Computed values

## Ti2CO in I41/amd, tetragonal
PBEsol+DMFT results
largest local d moment surviving at long times in the paramagnet: 0.092 μB
highest instantaneous on-site magnetic moment of the d electrons: 1.503 μB

## In2AsBi in I-42d, (110) surface, 9.2 Å film
DFT (PBEsol) results
calculated smallest direct gap: 0.526 eV

## Hf3Zr6N in Cmc21, orthorhombic, carbon substitutional on nitrogen (C(N)), 1-in-4 replacement
rev-vdW-DF2 results
electronic DOS in a window of about ±0.4 eV centered on the Fermi energy: 0.848 states/eV per atom

## Rh4Cu in I4/m, tetragonal
DFT (PBEsol) results
minimum optical phonon frequency ω_min at the Γ point (imaginary modes negative): 172.2 1/cm

## Pt4AuCu (110) in P4/mmm, tetragonal, film 7.8 angstroms in thickness
r2SCAN meta-GGA results
electronic DOS in a window of about ±0.2 eV centered on the Fermi energy: 1.048 states/eV per atom

## Sr2PdAg in Fm-3m, (110) surface, 13.2 Å film
HISS results
calculated band gap Eg: 0.00 eV

## TaW2CN2 in P3m1, trigonal
DFT (PBEsol) results
electronic DOS in a window of about ±0.4 eV centered on the Fermi energy: 0.300 states/eV per atom

## AuSnSb in F-43m, cubic, neutral gold self-interstitial (Au(i)), 24-site supercell
r2SCAN meta-GGA results
electronic DOS in a window of about ±0.4 eV centered on the Fermi energy: 0.355 states/eV per atom

## Ta2Nb4C3N3 in P-3m1, trigonal, neutral carbon self-interstitial (C(i)), 48-site supercell
r2SCAN meta-GGA results
electronic DOS in a window of about ±0.4 eV centered on the Fermi energy: 0.295 states/eV per atom

## WTi2O6 (10-10) in P-31m, trigonal, film 4.3 angstroms in thickness
r2SCAN meta-GGA results
surface energy σ: 1.66 J m-2

## Ge4Si3C3 in Cm, monoclinic, neutral germanium monovacancy (V(Ge)) (next to 1 Ge and 3 Si), 30-site supercell
HSE06 hybrid DFT results
calculated energy separation between the highest filled and lowest empty states: 0.000 eV

## CaZnO2 (001) in Pnma, orthorhombic, film 5.3 angstroms in thickness
HISS results
VBM depth below vacuum: 7.14 eV

## Nb8V2Mo (001) in C2/m, monoclinic, film 10.6 angstroms in thickness
HSE06 hybrid DFT results
remark: doubtful: it includes the strain energy of another functional's geometry
surface energy σ: 2.68 J m-2

## Pb4S2SeTe (10-10) in R-3m, rhombohedral, film 3.7 angstroms in thickness
SOGGA results
remark: doubtful: it includes the strain energy of another functional's geometry
surface energy σ: 0.49 J m-2

## ScRu2Ga2 (100) in P4/mbm, tetragonal, film 14.1 angstroms in thickness
r2SCAN+SOC results
work function φ: 4.48 eV

## MnFe3Co in Cmmm, orthorhombic
DFT (PBEsol) results
magnetic moment per atom: 1.90 μB/atom

## Hf2Ta2NbC5 in I4/mmm, tetragonal, neutral niobium monovacancy (V(Nb)), 50-site supercell
r2SCAN+SOC results
electronic DOS in a window of about ±0.4 eV centered on the Fermi energy: 0.218 states/eV per atom

## Ba2BiTaO6 in R-3, rhombohedral, iridium substitutional on tantalum (Ir(Ta)), 1-in-4 replacement
HSE06 hybrid DFT results
substitution energy: 8.75 eV

## PrCoGe3 in I4mm, tetragonal
MACE-MPA-0 (machine-learned potential) results
volume per atom: 18.6 Å3/atom

## Cu2ZrSSeTe in P-1, triclinic, arsenic substitutional on tellurium (As(Te)), 1-in-4 replacement
DFT (PBEsol) results
calculated energy separation between the highest filled and lowest empty states: 0.000 eV

## LiScTi2O6 in Pmc21, orthorhombic, zinc substitutional on lithium (Zn(Li)), 1-in-4 replacement
r2SCAN+rVV10 results
remark: doubtful: it includes the strain energy of another functional's geometry
substitution energy: 2.78 eV

## NbRh in P4/mmm, tetragonal, tantalum substitutional on rhodium (Ta(Rh)), 1-in-16 replacement
r2SCAN meta-GGA results
remark: doubtful
substitution energy: 1.32 eV

## ZrCoC (10-10) in P-62m, hexagonal, film 10.3 angstroms in thickness
r2SCAN+rVV10 results
work function φ: 3.46 eV

## LiTlSe2 in I-42d, (110) surface, 8.4 Å film
HSE06 hybrid DFT results
calculated smallest direct gap: 2.126 eV